Simulation summary

crystal  space group  system  functional  result
K2ZrMoO6  P4/mmm  -  DFT (PBE)  formation energy -2.36 eV/atom
tantalum(IV) sulfide  -  2D sheet, in-plane ε_xx = ε_yy = +1%  PET-OMat-S (machine-learned potential)  strain energy E_s 2.821 meV/atom; mean in-plane stress (σ_xx + σ_yy)/2 (negative in compression) 1.386 N/m